{"compound": "V2CrMo3Mn6", "space_group": "I4mm", "system": "at 6 GPa", "method": "MGGAC", "electronic density of states near the Fermi level (within about 0.4 eV) [states/eV per atom]": 0.900}
{"compound": "AuTaNbSb3", "space_group": "I2_12_12_1", "method": "r²SCAN-L", "electronic density of states near the Fermi level (within about 0.4 eV) [states/eV per atom]": 0.538}
{"compound": "Fe8S4TeSe3", "space_group": "I4mm", "system": "+1.2% [100] uniaxial strain", "method": "r²SCAN+D3(BJ)", "electronic density of states near the Fermi level (within about 0.4 eV) [states/eV per atom]": 0.642, "energy difference ΔE with respect to the unstrained lattice [meV atom⁻¹]": 0.632, "uniaxial stress (tension positive) [GPa]": 1.122}
{"compound": "V2Pt2Se5Te3", "space_group": "P3m1", "system": "non-spin-polarized", "method": "mBEEF", "electronic density of states near the Fermi level (within about 0.4 eV) [states/eV per atom]": 0.589}
{"compound": "CrSn2O6", "space_group": "P4_2/mnm", "method": "LDA", "electronic density of states near the Fermi level (within about 0.4 eV) [states/eV per atom]": 0.257, "spin polarization around the Fermi energy [%]": 99.67, "maximum atom-resolved spin moment [μ_B]": 1.932}
{"compound": "CoAg2Al2", "space_group": "R3m", "system": "opposite spins on successive (0001) layers", "method": "PBEsol", "electronic density of states near the Fermi level (within about 0.4 eV) [states/eV per atom]": 0.625, "maximum atom-resolved spin moment [μ_B]": 0.962, "E − E(FM start) [meV per Co atom]": -3.69}
{"compound": "Sn3Si5C6Ge2", "space_group": "P3m1", "method": "rev-vdW-DF2", "electronic density of states near the Fermi level (within about 0.4 eV) [states/eV per atom]": 0.159}
{"compound": "MoIr", "space_group": "Pnma", "system": "-2% [001] uniaxial strain", "method": "r²SCAN", "electronic density of states near the Fermi level (within about 0.4 eV) [states/eV per atom]": 0.738, "energy difference ΔE with respect to the unstrained lattice [meV atom⁻¹]": 8.701, "uniaxial stress (tension positive) [GPa]": -9.026}